Calculated properties

Calculations on a C atom (in C4H12NO3Si; bonded to 2 H, N and C) of the adsorbed product of the step O-SiH2(NEt2)* + O3 → O-SiH2(NEtCHMe-OOOH)* (earlier: SiH2(NEt2)2 binds at O-H and loses NEt2 as HNEt2) on low-cristobalite SiO₂ (101) facet terminated by single silanols at 4.9/nm² (coverage 0.61 per nm²) with HSE06 ΔSCF on r2SCAN+rVV10 geometries (remark: its lab check passed, but had no case like this; the product may have lower forms) yield a C 1s BE (vs. E_vac of the adsorbate-free surface, one-point calibration to experiment) of 291.43 eV.